Computed values

formula & symmetry & case & method & remark & result \\
\hline
Ni/Si-terminated NiSi(111) with one Ni atom 0.5 Å below the surface replaced by Cl & - & axis convention b < a < c, Cl relaxes away from the substitutional site & rev-vdW-DF2 & this method missed its lab check on pure metals; metastable, as the impurity lies lower away from the site; reference state: metastable, as a structure with a displaced host atom lies over 1 eV lower & segregation energy relative to the equivalent site 4.0 Å below the surface (negative if this site is favored) -4.29 eV \\
cubic Pt & Fm-3m & Bi substituting for Pt at the (111) coherent twin boundary & RPBE on r²SCAN geometries & not checked against measurements & ΔE_seg (site adjacent to the fault plane, nearest position, negative = segregation favored) -0.164 eV \\